DFT results

[r2SCAN ΔSCF on r2SCAN+rVV10 geometries] amorphous Al2O3 with 7.2 F per nm², F atom (bonded to C; one of 2 alike) of intact adsorbed CF2, coverage 0.90 per nm² (remark: not checked against measurements; one small patch, and a learned potential made the glass; the surface is metastable, as it has a lower form; at best metastable, as a reacted form is lower): initial-state part of the F 1s shift (relative to F bonded to C in gaseous CF2) = 2.45 eV
[PBEsol ΔSCF on r2SCAN+rVV10 geometries] bare Rh(111) slab, C atom (in CH2O; bonded to 2 H and O, and to Rh of the surface) of the adsorbed product of the step OMe* → H2C=O* + H* (earlier: OMe is adsorbed alone), 1.01 nm⁻² coverage (remark: not checked against measurements; the product may have lower forms): core-level C 1s binding-energy shift (relative to C bonded to 3 H and O in gaseous MeOH, after adding the adsorbate-free surface's work function) = -2.66 eV
[DD-r2SCAN] monoclinic hafnia [P21/c], nearest-neighbor Sr(Hf)–V(O) pair, 3-coordinate O site, mean O–Hf bond length 2.08 Å, spin-only moments 0 μB (charge +2) and 1 μB (charge +1), charge +1 in a higher-lying local minimum (remark: one charge is never the lowest (negative U); from an extrapolated curve; such barriers missed their lab check, and real ones can be far lower): classical capture barrier from the configuration-coordinate curves (electron capture at charge +2) = 0.23 eV
[r2SCAN+rVV10] bare GaSb(110), neutral Al atom on Ga's site, 1.58 nm² surface cell: mean length of the Al atom's bonds to the host (in the top atomic layer) = 2.64 Å, mean length of the Al atom's bonds to the host (in the second atomic layer) = 2.68 Å, mean length of the Al atom's bonds to the host (in the third atomic layer) = 2.66 Å, mean length of the Al atom's bonds to the host (in the fourth atomic layer) = 2.66 Å, mean length of the Al atom's bonds to the host (in the sixth atomic layer) = 2.66 Å
[transition-state theory on r2SCAN+rVV10] bare GaAs(110), reaction AsH2C(CH3)3(g) → AsHC(CH3)3* + H* (dissociative adsorption; AsHC(CH3)3 goes to the Ga atom and H to the As atom) at two bonded surface atoms (bare Ga and bare As), 1.35 nm² surface cell (remark: this method missed its lab check on barriers): log10 of the rate constant of crossing the barrier in s⁻¹ (from the adsorbed state, 400 °C) = 4.5, log10 of the rate constant of crossing the barrier in s⁻¹ (from the adsorbed state, 550 °C) = 6.0, log10 of the rate constant of crossing the barrier in s⁻¹ (from the adsorbed state, 700 °C) = 7.1
[r2SCAN-D4//ωB97X-D3(BJ)] gas-phase ligand exchange CuI + Al(N(CH3)2)3 → Cu(N(CH3)2) + Al(N(CH3)2)2I (remark: not checked against measurements): reaction enthalpy at 298 K = 102.0 kJ/mol
[optB88-vdW//rev-vdW-DF2] fragmentation of surface-bound CHCHN into HCN and CH adsorbates on NiSi(010) (Ni and Si in the terminating layer, unit cell edges b < a < c) (remark: not checked against measurements): reaction energy (each species adsorbed separately) = 0.20 eV
[r2SCAN] amorphous In-Ga-Zn oxide (In:Ga:Zn = 3:1:1), In atom (bonded to 6 O at 2.08 to 2.32 Å) (the 2nd highest in coupling of 3 such), defect-free, quenched sample 5 (remark: such values missed their lab check, which had only other elements; a learned potential made the glass): quadrupole coupling C_Q of ¹¹⁵In = -203 MHz, field-gradient asymmetry η = 0.78